{"compound": "RuPt₆Ni", "space_group": "P4/mmm, tetragonal", "method": "PBEsol+DMFT", "calculated band gap [eV]": 0.00}